Simulation summary

When interstitial N in monoclinic HfO2 (P21/c) (net spin 1 μB at charge -2 and 0 μB at charge -3) is calculated with HISS (remark: one charge is never the lowest (negative U); the same atoms are lower as another defect), the configuration-coordinate difference ΔQ between the q = -2 and q = -3 equilibrium geometries is 7.49 amu^½ Å and the max. atomic displacement, -2/-3 is 0.46 Å.

We ran DD-r2SCAN on F on C's site next to a vacancy of Si in 4H-SiC (P63mc) (on the hexagonal site of Si and the quasi-cubic site of C, net spin 1 μB at charge -2 and 0 μB at charge -3, in a metastable form at charge -3) and found that its configuration-coordinate difference ΔQ between the q = -2 and q = -3 equilibrium geometries is 0.95 amu^½ Å and its max. atomic displacement, -2/-3 is 0.10 Å.

We ran DD-r2SCAN on Pd substituting for Al in α-Al$_{2}$O$_{3}$ (net spin 2 μB at charge -1 and 1 μB at charge -2) and found that its configuration-coordinate difference ΔQ between the q = -1 and q = -2 equilibrium geometries is 2.79 amu^½ Å and its max. atomic displacement, -1/-2 is 0.23 Å.

When Pt on Ga's site in wurtzite GaN (P63mc) (net spin 3 μB at charge 0 and 2 μB at charge -1) is calculated with r²SCAN, the configuration-coordinate difference ΔQ between the q = 0 and q = -1 equilibrium geometries is 4.43 amu^½ Å and the max. atomic displacement, 0/-1 is 0.29 Å.

When interstitial Si in beta-Si$_{3}$N$_{4}$ (net spin 0 μB at charge -2 and 1 μB at charge -3) is calculated with HISS, the configuration-coordinate difference ΔQ between the q = -2 and q = -3 equilibrium geometries is 5.84 amu^½ Å and the max. atomic displacement, -2/-3 is 0.56 Å.

We ran HSE on Al on Si's site next to Au on Si's site in diamond cubic Si (Fd-3m) (net spin 2 μB at charge 0 and 1 μB at charge -1) (remark: the spin is unsure) and found that its configuration-coordinate difference ΔQ between the q = 0 and q = -1 equilibrium geometries is 2.35 amu^½ Å and its max. atomic displacement, 0/-1 is 0.12 Å.

When B substituting for Si in alpha-quartz SiO$_{2}$ (P3$_{2}$21) (net spin 2 μB at charge +1 and 1 μB at charge 0, in a metastable form at charge +1) is calculated with DD-r2SCAN (remark: the same atoms are lower as another defect), the configuration-coordinate difference ΔQ between the q = +1 and q = 0 equilibrium geometries is 4.15 amu^½ Å and the max. atomic displacement, +1/0 is 0.57 Å.

We ran r²SCAN on the F interstitial in m-ZrO$_{2}$ (net spin 1 μB at charge 0 and 0 μB at charge -1, in a metastable form at charge -1) and found that its configuration-coordinate difference ΔQ between the q = 0 and q = -1 equilibrium geometries is 3.24 amu^½ Å and its max. atomic displacement, 0/-1 is 0.34 Å.